Simulation summary

LaYO₂Te (I4mm, tetragonal) by rVV10 → theoretical smallest direct gap 2.215 eV
SrH₄N₂(110) slab (I4₁/amd, tetragonal), film thickness 9.6 Å by rSCAN → theoretical smallest direct gap 2.835 eV
Zn₂ZrF₈(110) slab (C2/m, monoclinic), film thickness 11.2 Å by HSE06 → theoretical smallest direct gap 6.837 eV
Ra2SrPo3 (P-3m1) by HISS → theoretical smallest direct gap 2.556 eV, hole mass (harmonic mean over directions) 0.349 m_e
BaPdS2, (110) film, about 11 Å thick, with Ca for the outermost Ba by HSE06 → theoretical smallest direct gap 1.664 eV
zinc metatitanate (ZnTiO₃) (Cmc2₁, orthorhombic), (010) surface plane, film thickness 6.8 Å by r²SCAN+rVV10 → theoretical smallest direct gap 2.634 eV; vs experiment: bulk ZnTiO3 (R-3): band gap = 3.1 eV
RbLiO(100) slab (Pnma, orthorhombic), film thickness 9.7 Å by HSE06 → theoretical smallest direct gap 1.959 eV
Cs₂SiH₆ (P3̄m1, trigonal) by SCAN → theoretical smallest direct gap 2.772 eV
CuHgInTe₃ (Cm, monoclinic) by HISS → theoretical smallest direct gap 0.839 eV
thallium bromide (TlBr) (P6₃/mmc, hexagonal), (101̄0) surface plane, film thickness 11.6 Å by GW (G₀W₀@r²SCAN) → theoretical smallest direct gap 4.447 eV; vs experiment: bulk TlBr (CsCl structure, Pm-3m): smallest direct gap = 3.02 eV (4.2 K, X6+ to X6-)
MgAg₂SiS₄(100) slab (I4̄2m, tetragonal), film thickness 8.2 Å by r2SCAN → theoretical smallest direct gap 1.248 eV
Na3Ba3PBi2 (P-62m), (10-10) surface, 7.2 Å film by r2SCAN → theoretical smallest direct gap 0.381 eV
Rb₂NaIrCl₆(112̄0) slab (P3̄m1, trigonal), film thickness 10.5 Å by HSEsol → theoretical smallest direct gap 3.280 eV
CsO3Br (R3m), (11-20) surface, 9.7 Å film by HSE06 → theoretical smallest direct gap 6.161 eV
Zn₃SeTe₂ (P6₃mc, hexagonal) by HSE06 → theoretical smallest direct gap 1.554 eV
InGa₃AsSb₃(112̄0) slab (R3m, rhombohedral), film thickness 10.8 Å by LDA → theoretical smallest direct gap 0.495 eV